1. ZnInGaO₄ (R3m, no. 160), antimony incorporated on the gallium sublattice, ordered model, neutral, 1e20 defects/cm³: r2SCAN + T-matrix and Boltzmann transport (remark: this method missed its lab check; the real, disordered material conducts heat much less well; rough, as an atom is too loosely held to be harmonic) average phonon-defect scattering rate at 0.5 THz 0.50 ns⁻¹, average phonon-defect scattering rate at 1 THz 280 ns⁻¹, average phonon-defect scattering rate at 1.5 THz 17 ns⁻¹, average phonon-defect scattering rate at 2 THz 47 ns⁻¹, average phonon-defect scattering rate at 3 THz 57 ns⁻¹, average phonon-defect scattering rate at 4 THz 54 ns⁻¹
2. alpha-Al₂O₃, sulfur incorporated on the oxygen sublattice, neutral, 1e20 defects/cm³: HSE06 (partly with r2SCAN force constants) + T-matrix and Boltzmann transport (remark: the same calculation in r2SCAN missed its lab check) average phonon-defect scattering rate at 2 THz 0.34 ns⁻¹, average phonon-defect scattering rate at 3 THz 1.9 ns⁻¹, average phonon-defect scattering rate at 4 THz 7.6 ns⁻¹, average phonon-defect scattering rate at 6 THz 140 ns⁻¹, average phonon-defect scattering rate at 8 THz 150 ns⁻¹, average phonon-defect scattering rate at 12 THz 160 ns⁻¹
3. diamond (C), interstitial zinc atom, charge -1, 1 unpaired electron, no free-carrier scattering, 1e20 defects/cm³: PBEsol (partly with r2SCAN force constants) + T-matrix and Boltzmann transport (remark: the same calculation in r2SCAN missed its lab check on dopants that give free carriers; leaves out scattering by the defect's spin or reorientation; from a small supercell, whose images affect the defect strongly) average phonon-defect scattering rate at 4 THz 3.0 ns⁻¹, average phonon-defect scattering rate at 6 THz 97 ns⁻¹, average phonon-defect scattering rate at 8 THz 510 ns⁻¹, average phonon-defect scattering rate at 12 THz 93 ns⁻¹, average phonon-defect scattering rate at 16 THz 180 ns⁻¹, average phonon-defect scattering rate at 24 THz 160 ns⁻¹
4. β-Ga2O3 (C2/m), In on Ga's site, octahedral Ga site, neutral, 1e20 defects/cm³: PBEsol (partly with r2SCAN force constants) + T-matrix and Boltzmann transport (remark: the same calculation in r2SCAN missed its lab check) average phonon-defect scattering rate at 1.5 THz 0.95 ns⁻¹, average phonon-defect scattering rate at 2 THz 4.9 ns⁻¹, average phonon-defect scattering rate at 3 THz 48 ns⁻¹, average phonon-defect scattering rate at 4 THz 41 ns⁻¹, average phonon-defect scattering rate at 6 THz 30 ns⁻¹
5. diamond cubic Si (Fd-3m), Mo on Si's site, neutral, 2 unpaired electrons, 1e20 defects/cm³: r2SCAN + T-matrix and Boltzmann transport (remark: this method missed its lab check; leaves out scattering by the defect's spin or reorientation) average phonon-defect scattering rate at 1 THz 0.32 ns⁻¹, average phonon-defect scattering rate at 1.5 THz 2.4 ns⁻¹, average phonon-defect scattering rate at 2 THz 19 ns⁻¹, average phonon-defect scattering rate at 3 THz 130 ns⁻¹, average phonon-defect scattering rate at 4 THz 150 ns⁻¹, average phonon-defect scattering rate at 6 THz 110 ns⁻¹
6. bixbyite In₂O₃, interstitial lithium atom, charge +1, no free-carrier scattering, 1e20 defects/cm³: HSE06 (partly with r2SCAN force constants) + T-matrix and Boltzmann transport (remark: the same calculation in r2SCAN missed its lab check on dopants that give free carriers; the defect's scattering is probably a little low) average phonon-defect scattering rate at 0.5 THz 0.0097 ns⁻¹, average phonon-defect scattering rate at 1 THz 0.17 ns⁻¹, average phonon-defect scattering rate at 1.5 THz 0.97 ns⁻¹, average phonon-defect scattering rate at 2 THz 3.8 ns⁻¹, average phonon-defect scattering rate at 3 THz 48 ns⁻¹, average phonon-defect scattering rate at 4 THz 60 ns⁻¹
7. cubic BAs (F4̄3m, no. 216), hafnium incorporated on the boron sublattice, charge +1, Hf relaxed off the site, no free-carrier scattering, 1e20 defects/cm³: HSE06 (partly with r2SCAN force constants) + T-matrix and Boltzmann transport (remark: the same calculation in r2SCAN missed its lab check on dopants that give free carriers; from a small supercell, whose images affect the defect strongly) average phonon-defect scattering rate at 1.5 THz 3.1 ns⁻¹, average phonon-defect scattering rate at 2 THz 30 ns⁻¹, average phonon-defect scattering rate at 3 THz 250 ns⁻¹, average phonon-defect scattering rate at 4 THz 130 ns⁻¹, average phonon-defect scattering rate at 6 THz 100 ns⁻¹, average phonon-defect scattering rate at 8 THz 100 ns⁻¹
8. 4H-SiC (P6₃mc, no. 186), germanium incorporated on the carbon sublattice, 4H polytype, hexagonal (h) C site, neutral, 1e20 defects/cm³: HSE06 (partly with r2SCAN force constants) + T-matrix and Boltzmann transport (remark: the same calculation in r2SCAN missed its lab check) average phonon-defect scattering rate at 2 THz 0.54 ns⁻¹, average phonon-defect scattering rate at 3 THz 4.2 ns⁻¹, average phonon-defect scattering rate at 4 THz 32 ns⁻¹, average phonon-defect scattering rate at 6 THz 240 ns⁻¹, average phonon-defect scattering rate at 8 THz 100 ns⁻¹, average phonon-defect scattering rate at 12 THz 95 ns⁻¹
9. InP, iron incorporated on the indium sublattice, charge -1, 4 unpaired electrons, no free-carrier scattering, 1e20 defects/cm³: r2SCAN + T-matrix and Boltzmann transport (remark: this method missed its lab check on dopants that give free carriers; the defect's scattering is probably a little low; leaves out scattering by the defect's spin or reorientation) average phonon-defect scattering rate at 0.5 THz 0.030 ns⁻¹, average phonon-defect scattering rate at 1 THz 0.65 ns⁻¹, average phonon-defect scattering rate at 1.5 THz 4.9 ns⁻¹, average phonon-defect scattering rate at 2 THz 24 ns⁻¹, average phonon-defect scattering rate at 3 THz 43 ns⁻¹
10. AlAs, gallium incorporated on the aluminum sublattice, neutral, 1e20 defects/cm³: HSE06 (partly with r2SCAN force constants) + T-matrix and Boltzmann transport (remark: the same calculation in r2SCAN missed its lab check) average phonon-defect scattering rate at 0.5 THz 0.0054 ns⁻¹, average phonon-defect scattering rate at 1 THz 0.11 ns⁻¹, average phonon-defect scattering rate at 1.5 THz 0.85 ns⁻¹, average phonon-defect scattering rate at 2 THz 6.5 ns⁻¹, average phonon-defect scattering rate at 3 THz 31 ns⁻¹, average phonon-defect scattering rate at 4 THz 16 ns⁻¹
11. β-Si₃N₄, hydrogen incorporated on the nitrogen sublattice, 2c (on the threefold axis) N site, neutral, H relaxed off the site, 1e20 defects/cm³: r2SCAN + T-matrix and Boltzmann transport (remark: this method missed its lab check; this method makes the pure crystal's conductivity far too high; rough, as an atom is too loosely held to be harmonic) average phonon-defect scattering rate at 2 THz 7.1 ns⁻¹, average phonon-defect scattering rate at 3 THz 41 ns⁻¹, average phonon-defect scattering rate at 4 THz 100 ns⁻¹, average phonon-defect scattering rate at 6 THz 160 ns⁻¹, average phonon-defect scattering rate at 8 THz 130 ns⁻¹, average phonon-defect scattering rate at 12 THz 110 ns⁻¹
12. GaAs, phosphorus incorporated on the gallium sublattice, charge +2, no free-carrier scattering, 1e20 defects/cm³: HSE06 (partly with r2SCAN force constants) + T-matrix and Boltzmann transport (remark: the same calculation in r2SCAN missed its lab check on dopants that give free carriers; the defect's scattering is probably a little low) average phonon-defect scattering rate at 0.5 THz 0.0071 ns⁻¹, average phonon-defect scattering rate at 1 THz 0.13 ns⁻¹, average phonon-defect scattering rate at 1.5 THz 0.98 ns⁻¹, average phonon-defect scattering rate at 2 THz 12 ns⁻¹, average phonon-defect scattering rate at 3 THz 59 ns⁻¹, average phonon-defect scattering rate at 4 THz 5.5 ns⁻¹
13. AlSb, silicon incorporated on the aluminum sublattice, charge +1, no free-carrier scattering, 1e20 defects/cm³: PBEsol (partly with r2SCAN force constants) + T-matrix and Boltzmann transport (remark: the same calculation in r2SCAN missed its lab check on dopants that give free carriers; the defect's scattering is probably a little low) average phonon-defect scattering rate at 0.5 THz 0.0059 ns⁻¹, average phonon-defect scattering rate at 1 THz 0.16 ns⁻¹, average phonon-defect scattering rate at 1.5 THz 5.8 ns⁻¹, average phonon-defect scattering rate at 2 THz 23 ns⁻¹, average phonon-defect scattering rate at 3 THz 17 ns⁻¹
14. cubic BN, sodium incorporated on the boron sublattice, charge +1, 3 unpaired electrons, no free-carrier scattering, 1e20 defects/cm³: HSE06 (partly with r2SCAN force constants) + T-matrix and Boltzmann transport (remark: the same calculation in r2SCAN missed its lab check on dopants that give free carriers; the defect's scattering is probably a little low; leaves out scattering by the defect's spin or reorientation; from a small supercell, whose images affect the defect strongly) average phonon-defect scattering rate at 3 THz 3.2 ns⁻¹, average phonon-defect scattering rate at 4 THz 35 ns⁻¹, average phonon-defect scattering rate at 6 THz 250 ns⁻¹, average phonon-defect scattering rate at 8 THz 42 ns⁻¹, average phonon-defect scattering rate at 12 THz 74 ns⁻¹, average phonon-defect scattering rate at 16 THz 130 ns⁻¹
15. wurtzite ZnO (P63mc), As on O's site, charge -1, no free-carrier scattering, 1e20 defects/cm³: HSE06 (partly with r2SCAN force constants) + T-matrix and Boltzmann transport (remark: the same calculation in r2SCAN missed its lab check on dopants that give free carriers; the defect's scattering is probably a little low; the longest shear waves are probably too slow) average phonon-defect scattering rate at 0.5 THz 0.064 ns⁻¹, average phonon-defect scattering rate at 1 THz 1.4 ns⁻¹
16. m-HfO₂, interstitial nickel atom, charge +2, no free-carrier scattering, 1e20 defects/cm³: PBEsol (partly with r2SCAN force constants) + T-matrix and Boltzmann transport (remark: the same calculation in r2SCAN missed its lab check on dopants that give free carriers; the defect's scattering is probably a little low; the host's anharmonic force constants fit less well than usual) average phonon-defect scattering rate at 1.5 THz 3.2 ns⁻¹, average phonon-defect scattering rate at 2 THz 8.2 ns⁻¹, average phonon-defect scattering rate at 3 THz 44 ns⁻¹, average phonon-defect scattering rate at 4 THz 73 ns⁻¹, average phonon-defect scattering rate at 6 THz 110 ns⁻¹, average phonon-defect scattering rate at 8 THz 93 ns⁻¹